Simulation summary

We ran r²SCAN+U on monoclinic Ag2MnF5 (#15) and found that its electron mass (along b) is 3.3 m_e.

When trigonal NbVSnC (#164) is calculated with r2SCAN, the elastic constant (C11) is 261 GPa, the elastic constant (C12) is 105 GPa, the elastic constant (C13) is 107 GPa, the elastic constant (C33) is 242 GPa, the elastic constant (C44) is 89.1 GPa and the elastic constant (C14) is -6.7 GPa.

We ran r2SCAN on orthorhombic La3Pd3Al (#63) and found that its interband ε2 (0.5 eV) is 83, its interband ε2 (0.75 eV) is 59, its interband ε2 (1 eV) is 49, its interband ε2 (1.25 eV) is 35, its interband ε2 (1.5 eV) is 24 and its interband ε2 (2 eV) is 14.

We ran r2SCAN on the 119Sn Mössbauer spectrum of La3AlSn3 (C2/m) and found that its mean isomer shift against CaSnO3 or SnO2 is 1.95 mm/s.

We ran r2SCAN on tetragonal Sc3Ga2Al (#123) and found that its plasma frequency is 3.51 eV, its rms Fermi velocity is 4.67 ×10⁵ m/s, its resistivity times mean free path is 20.5 ×10⁻¹⁶ Ω m², its lowest plasma frequency is 3.29 eV, its highest plasma frequency is 3.61 eV and its resistivity times mean free path along best axis is 20.5 ×10⁻¹⁶ Ω m².

When monoclinic Sr2CeZrO6 (#14) is calculated with r2SCAN, the mean Bader charge (Sr) is 1.61 e, the mean Bader charge (Ce) is 2.32 e, the mean Bader charge (Zr) is 2.64 e and the mean Bader charge (O) is -1.37 e.

When Ti8FeCu3 (P4/mmm) is calculated with r2SCAN, the elastic constant (C11) is 241 GPa, the elastic constant (C12) is 73.9 GPa, the elastic constant (C13) is 112 GPa, the elastic constant (C33) is 180 GPa, the elastic constant (C44) is 84.0 GPa and the elastic constant (C66) is 49.0 GPa.

When Sr5Mn4O10(CO3) (Pm) is calculated with r²SCAN+U, the formation energy is -2.59 eV/atom.

When cubic Sc3Al (#221) is calculated with r2SCAN, the interband ε2 (0.5 eV) is 49, the interband ε2 (0.75 eV) is 38, the interband ε2 (1 eV) is 30, the interband ε2 (1.25 eV) is 35, the interband ε2 (1.5 eV) is 32 and the interband ε2 (2 eV) is 16.

When tetragonal CoPt12Sn3 (#123) is calculated with r2SCAN, the nearest neighbours (Co–Pt) is 2.73 Å, the nearest neighbours (Pt–Pt) is 2.73 Å and the nearest neighbours (Pt–Sn) is 2.82 Å.

We ran r²SCAN+rVV10 on CaPb5Te6 (C2/m) and found that its field gradient Vzz (Ca) is 0.047 ×10²¹ V/m², its field gradient's asymmetry (Ca) is 0.04, its quadrupole coupling size (Ca) is 0.046 MHz and its highest NQR line (Ca) is 0.010 MHz.

When tetragonal Sc2NbRu5Si2 (#127) is calculated with r2SCAN (remark: metallic, and in good metals electrons carry most of the heat), the bulk over shear modulus is 1.99, the longitudinal sound speed is 6.60 km/s, the transverse sound speed is 3.62 km/s, the mean sound speed is 4.04 km/s, the Debye temperature is 485 K and the minimum lattice thermal conductivity is 1.3 W/(m K).

When monoclinic HfTeSe4 (#12) is calculated with r²SCAN+rVV10, the hole density of states mass is 0.27 m_e, the effective density of valence states at 300 K is 3.5e+18 per cm³ and the distance to the next valence band is 0.82 eV.

We ran HSE06 on tetragonal Bi2PtO4 (#130) and found that its theoretical band gap is 0.29 eV.

When Ba2Sr2Y2Cu6O13 (Fmm2) is calculated with r²SCAN+U, the largest spin moment within a sphere is 0.60 μB, the mean spin splitting in the top 1 eV of filled states is 0.007 eV, the mean spin splitting in the bottom 1 eV of empty states is 0.00 eV and the best other order less best altermagnet is 0.3 meV per magnetic atom.

When tetragonal TiCuSiP (#129) is calculated with r2SCAN, the nearest neighbours (Cu–P) is 2.40 Å, the nearest neighbours (Si–Si) is 2.45 Å and the nearest neighbours (Ti–P) is 2.60 Å.